Computed values

| Compound | Symmetry | Functional | r2SCAN square-wire resistivity ρ (w = 8 nm, T = 300 K) [μΩ-cm] |
|---|---|---|---|
| LiOsAl2 | P4/mmm | r²SCAN | 31.9 |
| ZrIn | P4/mmm | r²SCAN | 19.5 |
| Lu2IrPd | I4/mmm | r²SCAN | 15.7 |
| LiPt2Cu | P63/mmc | r²SCAN | 7.7 |
| La4As3Te | Cmmm | r²SCAN | 54.0 |
| IrZn | P-6m2 | r²SCAN | 9.1 |
| NbBeB | P-6m2 | r²SCAN | 54.9 |
| HfAl6 | Cmmm | r²SCAN | 21.6 |